Calculated properties

Crystal & Symmetry & System & Functional & Remark & Result \\
\hline
tetragonal ordered Mg$_{0.5}$Zn$_{0.5}$Se & #115 & lead on the magnesium site ($\mathrm{Pb_{Mg}}$), atomically ordered alloy & hybrid DFT (HSE06) & - & d$_{NN}$(Pb–Se) at q = +2 2.63 Å; Δr(Pb) from the lattice site, q = +2 0.01 Å; d$_{NN}$(Pb–Se) at q = 0 2.85 Å; Δr(Pb) from the lattice site, q = 0 0.02 Å \\
anatase TiO2 (I41/amd) with Cl on 1.56% of the O sites (9.1×10²⁰ cm⁻³) & - & periodic array of neutral dopants, at the undoped r2SCAN lattice, site symmetry m, no spin-orbit coupling & LAK on r2SCAN geometries & not checked against measurements; another form is close in energy, and other methods may prefer it & penetration of the Fermi level into the conduction band of the impurity-free host with as many electrons in a uniform positive background 0.308 eV \\
bare Ta(110) surface & - & surface Ta atom (bonded to 10 Ta, and to Cl of the adsorbate; 0.1 Å above the adsorbate-free surface's top heavy atom; one of 9 alike) beside the adsorbed product of the step WCl4* → WCl3* + Cl* (earlier: WCl5 dissociates at its bond to Cl), adsorption density 0.81 nm⁻² & r2SCAN ΔSCF on r2SCAN+rVV10 geometries & its lab check passed, but had no case like this; the product may have lower forms & Ta 4f7/2 BE (vs. E$_{F}$, one-point calibration to experiment) 22.04 eV; tantalum 4f7/2 core-electron binding energy shift (ΔCEBE) from the same level in the substrate 0.48 eV; initial-state term of ΔE$_{B}$(Ta 4f7/2) relative to the substrate line 0.55 eV; final-state contribution to the Ta 4f7/2 core-level shift relative to the substrate peak -0.07 eV \\
bare Ir(111) & - & ordered monolayer of the alcohol C8H18O (R-OH → RO* + ½ H2, R = octyl), 5.24 molecules per nm², 1 per cell & BEEF-vdW on rev-vdW-DF2 geometries & this kind of calculation missed its lab check; such changes were mostly too negative & work function difference (coated minus uncoated) -1.15 eV \\